Within DFT-PBEsol, B$_3$GaP$_4$ (P3m1) (remark: without LO-TO splitting) is found to have a highest optical phonon frequency at Γ of 749 cm⁻¹.

InGaN2 (R3m) was studied in DFT-PBEsol, where its mean atomic volume equals 13.4 A^3/atom.